| compound | space group | system | functional | remark | result |
|---|---|---|---|---|---|
| NiRuSi2 | P2_1 | -3% strain along the [001] axis, no transverse cell relaxation | RPBE | - | calculated energy band gap 0.00 eV |
| fluorite-type Ga2Pt | - | +1.6% biaxial (001) strain at constant perpendicular cell length | vdW-DF-cx | without LO-TO splitting | top zone-centre optical mode 171 1/cm |
| ordered NiGe0.25Si0.75 | R3 | under uniaxial strain of +1.2% in the [1-100] direction | DFT-LDA | - | DOS near EF (about ±0.2 eV) 0.332 states/eV per atom; total energy per atom referenced to zero strain 0.693 meV per atom; σ_uniaxial (tensile > 0) 1.730 GPa |
| PrLuAgZn | P4mm | - | WC | doubtful | magnetization M 0.63 Bohr magnetons per atom |
| Ga7AlN8 | Cm | - | DFT-LDA | doubtful: it includes the strain energy of another functional's geometry | heat of formation -0.93 eV atom⁻¹ |
| ordered Na0.25Li1.75O | Cm | -0.5% (010) biaxial strain | DFT (PBEsol) | doubtful | hole effective mass (harmonic mean over directions) 1.861 m_e |
| ordered Cd0.5Zn0.5Mn2O4 | F222 | +1.5% (001) biaxial strain | MACE-MPA-0 (machine-learned potential) | doubtful | atomic volume 12.2 Å³ per atom |
| InO6Pb2Re | Fm-3m | - | DFT (PBEsol) | - | crystallographic density Dx 10.01 g/cc; average nearest-neighbor distance 2.152 Å; length of lattice vector a 8.136 Å; mean distance d_avg of the 6 nearest atoms from the In site 2.119 Å |
| HfO8Si2Sn | Pm | - | DFT (PBE) | - | atomic volume 10.3 Å³ per atom |
| antiperovskite InNSc3 | Pm-3m | - | DFT (PBE) | without LO-TO splitting | top zone-centre optical mode 456 1/cm |
| ordered Ge0.25Si0.75 | C2/m | under uniaxial strain of +1.5% in the [100] direction | DFT (PBE) | - | total energy per atom referenced to zero strain 2.347 meV per atom; σ_uniaxial (tensile > 0) 2.356 GPa |
| ZnPb3O4 | P4mm | -0.5% uniaxial strain along [100] | PBE+D3(BJ) | - | lowest zone-center optical phonon frequency (negative if imaginary) 28.34 1/cm; orientationally averaged electronic relative permittivity εr,∞ 6.334; orientationally averaged refractive index in the long-wavelength limit 2.517 |